Computed values

compound & symmetry & functional & average volume per atom [Å3/atom] \\
\hline
Cs5As2Cl2 & Cmce & r2SCAN+rVV10 & 40.2 \\
magnesium zinc germanide MgZn₄Ge & F4̄3m & DFT (r2SCAN) & 16.3 \\